| Formula | System | Method | Remark | Principal ¹⁷⁷Hf hyperfine value (smallest in size) [MHz] | Principal ¹⁷⁷Hf hyperfine value (middle in size) [MHz] | Principal ¹⁷⁷Hf hyperfine value (largest in size) [MHz] |
|---|---|---|---|---|---|---|
| ferroelectric orthorhombic HfO2 | pair made of Si replacing Hf and Ta replacing Hf, charge -2, spin 1/2, about C1 symmetry, nucleus: Hf with 7 O at 2.01 to 2.38 Å, 3.36 Å from the atom with the most spin | hybrid DFT (HSE06) | hardly checked against measurements for such a metal; the electron may be partly the host's own; the isotropic part lacks core polarization | 7.09 | 7.46 | 7.95 |